compound & symmetry & method & remark & ΔH$_{f}$ [eV/atom] \\
\hline
Al$_{3}$B$_{2}$P$_{3}$As$_{2}$ & #160 & revTPSS & doubtful: it includes the strain energy of another functional's geometry & -0.2 \\